Calculated properties

- rhombohedral Mn2ScOsO6 (space group R3): r²SCAN+U density 6.44 g/cm³